Relaxed structures from a DFT study of interstitial Li at the Ga core of the 30° Shockley partial in GaP (F-43m)

They can include metastable forms and reference structures, such as a clean host or a free molecule. Learned potentials proposed many of the starting structures, and made any amorphous part.

The defect in the perfect supercell (Ga288LiP288), relaxed in r2SCAN:
577
Lattice="20.0321 -18.8864 0 20.0321 18.8864 0 0 0 15.4207" pbc="T T T"
P 20.035 -16.525 0
Ga 22.262 -15.738 -0.001
P 15.582 -13.372 -0.001
P 22.259 -13.378 0
Ga 17.81 -12.588 0
Ga 24.485 -12.592 0
P 11.128 -10.228 -0.001
P 17.807 -10.228 0
P 24.483 -10.232 0.001
Ga 13.354 -9.441 -0.001
Ga 20.033 -9.442 0
Ga 26.708 -9.448 0.003
P 13.354 -7.082 -0.001
P 20.032 -7.082 0.001
P 26.705 -7.086 0.003
Ga 8.903 -6.295 -0.001
Ga 15.58 -6.295 0
Ga 22.257 -6.296 0.002
Ga 28.929 -6.309 0.008
P 8.904 -3.935 -0.001
P 15.58 -3.935 0
P 22.256 -3.935 0.002
P 28.917 -3.944 0.006
P 35.626 -3.945 0.013
Ga 31.134 -3.185 0.045
Ga 4.455 -3.148 -0.001
Ga 11.129 -3.148 -0.001
Ga 17.805 -3.148 0.001
Ga 24.479 -3.147 0.003
P 4.454 -0.787 -0.001
P 11.129 -0.788 0
P 17.805 -0.788 0.002
P 24.478 -0.787 0.003
P 31.144 -0.775 0.029
P 37.846 -0.79 0.006
Ga 0.012 0.002 0
Ga 6.68 -0.001 -0.001
Ga 13.355 -0.002 0
Ga 20.03 0 0.002
Ga 26.696 0.007 0.006
Ga 33.413 0.036 0.044
P 6.679 2.36 0
P 13.355 2.359 0.001
P 20.031 2.36 0.002
P 26.704 2.364 0.002
P 33.389 2.38 0.002
Ga 8.905 3.146 0
Ga 15.581 3.145 0.001
Ga 22.255 3.148 0.002
Ga 28.924 3.158 0.006
Ga 35.623 3.158 0.004
P 8.904 5.507 0.001
P 15.582 5.506 0.002
P 22.257 5.508 0.001
P 28.933 5.514 0
Ga 11.13 6.29 0.002
Ga 17.807 6.292 0.001
Ga 24.481 6.297 0.001
Ga 31.159 6.3 0
P 11.13 8.653 0.003
P 17.808 8.654 0.002
P 24.483 8.657 0
Ga 13.357 9.431 0.003
Ga 20.034 9.441 0
Ga 26.708 9.445 -0.001
P 13.361 11.797 0.009
P 20.035 11.802 0
P 26.709 11.805 -0.001
Ga 15.59 12.577 0.003
Ga 22.261 12.59 -0.001
P 22.261 14.951 -0.001
Ga 17.822 15.734 0.001
Ga 18.925 -15.736 1.928
P 18.921 -13.377 1.927
P 25.597 -13.379 1.928
Ga 14.469 -12.586 1.928
Ga 21.147 -12.59 1.928
P 14.468 -10.228 1.927
P 21.145 -10.23 1.928
P 27.822 -10.232 1.93
Ga 10.015 -9.441 1.927
Ga 16.694 -9.442 1.927
Ga 23.371 -9.444 1.929
P 10.016 -7.082 1.926
P 16.693 -7.082 1.928
P 23.369 -7.083 1.929
P 30.047 -7.087 1.933
Ga 12.241 -6.295 1.927
Ga 18.919 -6.295 1.928
Ga 25.594 -6.298 1.932
Ga 32.273 -6.309 1.935
P 5.566 -3.935 1.926
P 12.242 -3.935 1.927
P 18.918 -3.935 1.929
P 25.591 -3.936 1.931
P 32.281 -3.943 1.944
Ga 27.812 -3.151 1.939
Ga 34.506 -3.152 1.934
Ga 7.792 -3.148 1.926
Ga 14.467 -3.148 1.928
Ga 21.143 -3.148 1.929
P 1.117 -0.788 1.927
P 7.791 -0.787 1.927
P 14.467 -0.788 1.928
P 21.142 -0.787 1.93
P 27.811 -0.789 1.931
P 34.51 -0.79 1.943
Ga 3.343 0 1.926
Ga 10.017 -0.001 1.927
Ga 16.692 -0.001 1.929
Ga 23.365 0.001 1.931
Ga 36.737 0.006 1.933
P 3.341 2.361 1.927
P 10.017 2.36 1.928
P 16.693 2.359 1.929
P 23.368 2.361 1.929
P 30.047 2.372 1.929
P 36.729 2.364 1.929
Ga 5.567 3.147 1.927
Ga 12.243 3.145 1.929
Ga 18.918 3.146 1.929
Ga 25.591 3.151 1.931
Ga 32.274 3.159 1.936
P 12.243 5.506 1.929
P 18.92 5.507 1.929
P 25.595 5.51 1.928
P 32.273 5.514 1.927
Ga 7.791 6.292 1.929
Ga 14.469 6.29 1.929
Ga 21.145 6.295 1.929
Ga 27.818 6.3 1.928
P 14.47 8.652 1.931
P 21.146 8.655 1.928
P 27.821 8.659 1.927
Ga 10.016 9.436 1.931
Ga 16.696 9.437 1.929
Ga 23.371 9.443 1.927
P 16.698 11.799 1.931
P 23.372 11.804 1.927
Ga 18.924 12.587 1.928
Ga 25.597 12.591 1.926
P 18.925 14.949 1.93
Ga 21.151 15.738 1.927
Ga 30.018 0.021 1.973
P 20.035 -16.525 3.854
Ga 22.262 -15.738 3.854
P 15.581 -13.375 3.854
P 22.259 -13.378 3.855
Ga 17.808 -12.589 3.855
Ga 24.485 -12.592 3.856
P 11.128 -10.227 3.854
P 17.807 -10.229 3.855
P 24.484 -10.231 3.856
Ga 13.354 -9.441 3.854
Ga 20.032 -9.443 3.855
Ga 26.709 -9.446 3.857
P 13.354 -7.081 3.854
P 20.031 -7.082 3.856
P 26.709 -7.084 3.858
Ga 8.903 -6.295 3.854
Ga 15.58 -6.295 3.855
Ga 22.256 -6.296 3.857
Ga 28.933 -6.3 3.86
P 8.904 -3.934 3.854
P 15.58 -3.935 3.855
P 22.255 -3.936 3.857
P 28.933 -3.937 3.86
P 35.616 -3.938 3.859
Ga 31.155 -3.151 3.865
Ga 4.455 -3.148 3.854
Ga 11.129 -3.148 3.855
Ga 17.805 -3.148 3.856
Ga 24.478 -3.148 3.859
P 4.454 -0.787 3.854
P 11.129 -0.788 3.855
P 17.805 -0.788 3.857
P 24.479 -0.788 3.858
P 31.164 -0.789 3.862
P 37.843 -0.788 3.857
Ga 0.006 0.001 3.854
Ga 6.68 -0.001 3.854
Ga 13.355 -0.002 3.856
Ga 20.029 0 3.857
Ga 26.699 0.003 3.862
Ga 33.387 0.007 3.864
P 6.679 2.36 3.855
P 13.355 2.359 3.856
P 20.031 2.36 3.857
P 26.707 2.362 3.857
P 33.388 2.365 3.857
Ga 8.905 3.146 3.856
Ga 15.581 3.145 3.857
Ga 22.255 3.148 3.857
Ga 28.928 3.155 3.86
Ga 35.615 3.153 3.857
P 8.904 5.507 3.856
P 15.582 5.506 3.857
P 22.257 5.508 3.856
P 28.934 5.513 3.855
Ga 11.13 6.291 3.857
Ga 17.807 6.292 3.857
Ga 24.481 6.297 3.856
Ga 31.159 6.301 3.856
P 11.13 8.653 3.858
P 17.808 8.654 3.857
P 24.483 8.657 3.855
Ga 13.356 9.436 3.858
Ga 20.034 9.441 3.856
Ga 26.708 9.445 3.854
P 13.358 11.799 3.859
P 20.035 11.802 3.855
P 26.709 11.805 3.854
Ga 15.584 12.586 3.857
Ga 22.261 12.59 3.854
P 22.261 14.951 3.854
Ga 17.811 15.737 3.856
Ga 18.923 -15.736 5.781
P 18.92 -13.377 5.782
P 25.598 -13.379 5.783
Ga 14.468 -12.587 5.782
Ga 21.147 -12.59 5.782
P 14.467 -10.228 5.782
P 21.145 -10.23 5.783
P 27.823 -10.232 5.784
Ga 10.015 -9.44 5.781
Ga 16.694 -9.442 5.782
Ga 23.371 -9.444 5.784
P 10.016 -7.081 5.781
P 16.693 -7.082 5.783
P 23.37 -7.083 5.784
P 30.049 -7.086 5.785
Ga 12.241 -6.295 5.782
Ga 18.918 -6.295 5.783
Ga 25.594 -6.297 5.785
Ga 32.274 -6.302 5.785
P 5.566 -3.934 5.781
P 12.242 -3.935 5.782
P 18.918 -3.935 5.784
P 25.594 -3.936 5.785
P 32.277 -3.938 5.784
Ga 7.792 -3.148 5.782
Ga 14.467 -3.148 5.783
Ga 21.142 -3.148 5.784
Ga 27.816 -3.148 5.785
Ga 34.502 -3.148 5.784
P 1.117 -0.787 5.781
P 7.792 -0.787 5.782
P 14.467 -0.788 5.784
P 21.142 -0.788 5.784
P 27.819 -0.787 5.785
P 34.504 -0.788 5.782
Ga 3.343 0 5.781
Ga 10.017 -0.001 5.783
Ga 16.692 -0.001 5.784
Ga 23.365 0.001 5.785
Ga 30.041 0.005 5.784
Ga 36.73 0.003 5.781
P 3.341 2.361 5.782
P 10.017 2.36 5.783
P 16.693 2.359 5.784
P 23.369 2.361 5.784
P 30.047 2.363 5.783
P 36.728 2.362 5.781
Ga 5.567 3.147 5.782
Ga 12.243 3.145 5.784
Ga 18.918 3.146 5.784
Ga 25.592 3.15 5.784
Ga 32.272 3.154 5.782
P 12.243 5.506 5.784
P 18.92 5.507 5.784
P 25.595 5.51 5.783
P 32.274 5.512 5.782
Ga 7.791 6.293 5.784
Ga 14.469 6.291 5.784
Ga 21.145 6.295 5.784
Ga 27.819 6.3 5.782
P 14.47 8.652 5.784
P 21.146 8.655 5.783
P 27.821 8.658 5.781
Ga 10.016 9.438 5.785
Ga 16.695 9.439 5.784
Ga 23.371 9.443 5.782
P 16.696 11.802 5.784
P 23.372 11.804 5.782
Ga 18.923 12.588 5.782
Ga 25.598 12.592 5.782
P 18.923 14.95 5.782
Ga 21.149 15.738 5.781
P 20.035 -16.525 7.708
Ga 22.262 -15.738 7.709
P 15.582 -13.375 7.708
P 22.259 -13.378 7.71
Ga 17.808 -12.588 7.709
Ga 24.485 -12.592 7.71
P 11.128 -10.227 7.708
P 17.807 -10.229 7.71
P 24.484 -10.231 7.711
Ga 13.354 -9.441 7.709
Ga 20.033 -9.443 7.71
Ga 26.709 -9.446 7.711
P 13.354 -7.081 7.71
P 20.032 -7.082 7.711
P 26.708 -7.084 7.712
Ga 8.903 -6.295 7.709
Ga 15.58 -6.295 7.71
Ga 22.257 -6.296 7.711
Ga 28.933 -6.301 7.71
P 8.904 -3.935 7.709
P 15.58 -3.935 7.711
P 22.256 -3.935 7.712
P 28.933 -3.938 7.71
P 35.617 -3.938 7.708
Ga 31.155 -3.152 7.704
Ga 4.455 -3.148 7.709
Ga 11.129 -3.148 7.71
Ga 17.805 -3.148 7.711
Ga 24.479 -3.148 7.71
P 4.454 -0.787 7.709
P 11.13 -0.788 7.71
P 17.805 -0.788 7.712
P 24.48 -0.787 7.712
P 31.165 -0.79 7.705
P 37.844 -0.788 7.706
Ga 0.007 0.002 7.707
Ga 6.68 -0.001 7.709
Ga 13.355 -0.002 7.711
Ga 20.03 0 7.712
Ga 26.701 0.003 7.707
Ga 33.389 0.007 7.702
P 6.679 2.36 7.71
P 13.355 2.359 7.711
P 20.031 2.36 7.712
P 26.707 2.362 7.711
P 33.389 2.364 7.708
Ga 8.905 3.146 7.711
Ga 15.581 3.145 7.712
Ga 22.255 3.148 7.711
Ga 28.928 3.155 7.705
Ga 35.617 3.153 7.707
P 8.904 5.507 7.711
P 15.582 5.506 7.712
P 22.257 5.508 7.711
P 28.934 5.513 7.709
Ga 11.13 6.291 7.711
Ga 17.807 6.292 7.712
Ga 24.482 6.297 7.71
Ga 31.159 6.301 7.707
P 11.13 8.653 7.711
P 17.808 8.654 7.711
P 24.483 8.657 7.71
Ga 13.356 9.436 7.711
Ga 20.034 9.441 7.71
Ga 26.708 9.445 7.709
P 13.358 11.799 7.71
P 20.035 11.802 7.709
P 26.71 11.805 7.709
Ga 15.584 12.586 7.71
Ga 22.261 12.59 7.709
P 22.261 14.951 7.708
Ga 17.812 15.737 7.708
Ga 18.926 -15.735 9.635
P 18.921 -13.376 9.636
P 25.598 -13.379 9.638
Ga 14.469 -12.586 9.635
Ga 21.148 -12.59 9.637
P 14.467 -10.228 9.636
P 21.145 -10.23 9.638
P 27.822 -10.232 9.639
Ga 10.015 -9.441 9.636
Ga 16.694 -9.442 9.637
Ga 23.371 -9.444 9.638
P 10.016 -7.082 9.637
P 16.693 -7.082 9.638
P 23.37 -7.083 9.639
P 30.047 -7.087 9.638
Ga 12.242 -6.295 9.637
Ga 18.919 -6.295 9.638
Ga 25.594 -6.298 9.639
Ga 32.273 -6.309 9.634
P 5.566 -3.935 9.636
P 12.242 -3.935 9.638
P 18.919 -3.935 9.639
P 25.592 -3.936 9.639
P 32.282 -3.944 9.623
Ga 27.813 -3.151 9.63
Ga 34.506 -3.152 9.632
Ga 7.792 -3.148 9.637
Ga 14.467 -3.148 9.638
Ga 21.143 -3.148 9.639
P 1.117 -0.787 9.635
P 7.792 -0.787 9.637
P 14.468 -0.788 9.639
P 21.143 -0.788 9.639
P 27.812 -0.789 9.639
P 34.513 -0.79 9.622
Ga 3.344 0 9.636
Ga 10.017 -0.001 9.638
Ga 16.693 -0.001 9.639
Ga 23.366 0.001 9.638
Ga 30.018 0.022 9.592
Ga 36.739 0.007 9.63
P 3.341 2.361 9.637
P 10.017 2.36 9.638
P 16.694 2.359 9.639
P 23.369 2.361 9.639
P 30.047 2.373 9.637
P 36.73 2.364 9.634
Ga 5.567 3.147 9.637
Ga 12.243 3.145 9.639
Ga 18.919 3.146 9.639
Ga 25.591 3.151 9.636
Ga 32.274 3.158 9.628
P 12.243 5.506 9.639
P 18.92 5.507 9.639
P 25.595 5.51 9.638
P 32.273 5.514 9.635
Ga 7.791 6.292 9.639
Ga 14.469 6.29 9.639
Ga 21.145 6.295 9.639
Ga 27.818 6.3 9.636
P 14.47 8.652 9.638
P 21.146 8.655 9.638
P 27.821 8.659 9.636
Ga 10.016 9.436 9.638
Ga 16.697 9.437 9.638
Ga 23.371 9.443 9.637
P 16.698 11.799 9.636
P 23.372 11.804 9.637
Ga 18.925 12.587 9.637
Ga 25.598 12.591 9.636
P 18.926 14.949 9.634
Ga 21.152 15.738 9.636
Ga 31.137 -3.185 11.522
P 31.145 -0.775 11.538
Ga 33.414 0.037 11.52
P 20.036 -16.524 11.563
Ga 22.263 -15.738 11.564
P 15.582 -13.372 11.564
P 22.259 -13.377 11.565
Ga 17.81 -12.587 11.564
Ga 24.485 -12.592 11.566
P 11.129 -10.228 11.564
P 17.807 -10.228 11.565
P 24.483 -10.231 11.566
Ga 13.354 -9.441 11.564
Ga 20.033 -9.443 11.565
Ga 26.709 -9.448 11.566
P 13.354 -7.081 11.565
P 20.032 -7.082 11.566
P 26.706 -7.086 11.567
Ga 8.903 -6.295 11.564
Ga 15.58 -6.295 11.565
Ga 22.257 -6.296 11.567
Ga 28.93 -6.307 11.562
P 8.904 -3.935 11.565
P 15.58 -3.935 11.566
P 22.256 -3.935 11.567
P 28.919 -3.942 11.565
P 35.627 -3.944 11.553
Ga 4.455 -3.148 11.564
Ga 11.129 -3.148 11.565
Ga 17.805 -3.148 11.566
Ga 24.479 -3.148 11.567
P 4.454 -0.787 11.564
P 11.13 -0.788 11.566
P 17.806 -0.788 11.567
P 24.478 -0.788 11.567
P 37.847 -0.79 11.557
Ga 0.012 0.002 11.562
Ga 6.68 -0.001 11.565
Ga 13.355 -0.002 11.566
Ga 20.03 0 11.567
Ga 26.696 0.007 11.562
P 6.679 2.36 11.565
P 13.355 2.359 11.566
P 20.031 2.36 11.567
P 26.705 2.364 11.566
P 33.39 2.381 11.562
Ga 8.905 3.145 11.566
Ga 15.581 3.145 11.567
Ga 22.255 3.148 11.567
Ga 28.924 3.159 11.561
Ga 35.623 3.158 11.559
P 8.904 5.507 11.566
P 15.582 5.506 11.567
P 22.257 5.508 11.566
P 28.933 5.515 11.564
Ga 11.13 6.29 11.567
Ga 17.807 6.292 11.567
Ga 24.481 6.297 11.565
Ga 31.16 6.3 11.563
P 11.129 8.653 11.567
P 17.808 8.653 11.566
P 24.483 8.657 11.565
Ga 13.357 9.431 11.566
Ga 20.034 9.441 11.566
Ga 26.708 9.445 11.564
P 13.361 11.797 11.56
P 20.035 11.802 11.565
P 26.71 11.805 11.564
Ga 15.591 12.578 11.565
Ga 22.261 12.59 11.564
P 22.261 14.951 11.564
Ga 17.823 15.734 11.563
Ga 18.93 -15.734 13.492
P 18.921 -13.375 13.492
P 25.597 -13.379 13.493
Ga 14.469 -12.586 13.492
Ga 21.148 -12.59 13.493
P 14.467 -10.228 13.492
P 21.146 -10.229 13.493
P 27.821 -10.233 13.495
Ga 10.015 -9.441 13.492
Ga 16.694 -9.442 13.492
Ga 23.371 -9.444 13.494
P 10.016 -7.082 13.492
P 16.693 -7.082 13.493
P 23.37 -7.083 13.495
P 30.04 -7.088 13.496
Ga 32.275 -6.358 13.495
Ga 12.241 -6.295 13.492
Ga 18.919 -6.295 13.494
Ga 25.594 -6.298 13.495
P 32.275 -3.97 13.495
P 5.566 -3.935 13.492
P 12.242 -3.935 13.493
P 18.918 -3.935 13.494
P 25.593 -3.936 13.496
Ga 27.814 -3.151 13.496
Ga 34.553 -3.185 13.494
Ga 7.792 -3.148 13.492
Ga 14.467 -3.148 13.493
Ga 21.143 -3.148 13.495
Li 32.273 -1.572 13.494
P 1.117 -0.788 13.492
P 7.792 -0.787 13.492
P 14.468 -0.788 13.494
P 21.143 -0.788 13.495
P 27.803 -0.79 13.494
P 34.533 -0.776 13.493
Ga 3.344 0 13.492
Ga 10.017 -0.001 13.493
Ga 16.693 -0.002 13.494
Ga 23.366 0.002 13.495
Ga 29.995 0.04 13.493
Ga 36.784 0.02 13.492
P 3.341 2.361 13.492
P 10.017 2.36 13.494
P 16.694 2.359 13.495
P 23.368 2.361 13.495
P 30.044 2.382 13.493
P 36.728 2.371 13.492
Ga 5.567 3.147 13.493
Ga 12.243 3.145 13.494
Ga 18.919 3.146 13.495
Ga 25.59 3.152 13.494
Ga 32.274 3.158 13.493
P 12.243 5.506 13.495
P 18.92 5.507 13.495
P 25.595 5.51 13.493
P 32.273 5.514 13.492
Ga 7.791 6.292 13.494
Ga 14.469 6.29 13.495
Ga 21.145 6.295 13.494
Ga 27.818 6.3 13.492
P 14.47 8.652 13.495
P 21.146 8.655 13.493
P 27.821 8.658 13.492
Ga 10.015 9.432 13.495
Ga 16.697 9.436 13.494
Ga 23.371 9.443 13.493
P 16.699 11.799 13.494
P 23.372 11.804 13.492
Ga 18.926 12.586 13.493
Ga 25.597 12.591 13.492
P 18.925 14.948 13.492
Ga 21.153 15.738 13.492
